Calculated properties

We ran HSE06 on In2Sr3O5Te (space group P4/mmm) and found that its ΔE_f is -2.11 eV atom⁻¹.
When ordered Zr0.5Ti0.5Ta6W (space group Fm-3) (uniaxial strain ε = +3% along [110]) is calculated with PBEsol, the cell volume per atom is 18.0 A^3/atom.
We ran r2SCAN on Sn2InAg3 (space group P6/mmm) and found that its bulk modulus B_0 is 64 GPa.
We ran PBEsol on MgCaSr2Cl8 (space group Cmmm) (+1% (100) biaxial strain) and found that its cell volume per atom is 28.8 A^3/atom.
When Cu5Co (space group P4/mmm) is calculated with EAM (force field) (remark: without LO-TO splitting), the maximum zone-center phonon frequency (no LO-TO splitting) is 287 1/cm.
When NiCu6Zn (space group P4/mmm) (+1.5% biaxial strain in the (001) plane, other dimensions held) is calculated with r2SCAN, the density of states within about 0.2 eV of the Fermi energy is 0.348 states/eV per atom, the strain energy is 4.712 meV/atom and the ⟨σ_∥⟩ (tension positive) is 4.659 GPa.
We ran r2SCAN on Li2Pd3Sr (space group P6/mmm) and found that its density of states within about 0.2 eV of the Fermi energy is 0.258 states/eV per atom.
We ran HSE06 on CdHg3S4 (space group P-43m) (on the lattice of MgHg3S4) and found that its electron effective mass m* is 0.08 m₀.